HISS predicts that the C_i defect in monoclinic O2Zr (spin-polarized, total moment 1 μB at charge state -3 and 0 μB at charge state -4, not the lowest-energy structure but a metastable one at charge state -4) (remark: one charge is never the lowest (negative U); the same atoms are lower as another defect; such barriers missed their lab check, and real ones can be far lower) has an Eb,n (classical, CC diagram, q = -3 before capture) of 0.01 eV and a nonradiative electron capture barrier in the Marcus approximation, charge state -3 before capture of 0.02 eV.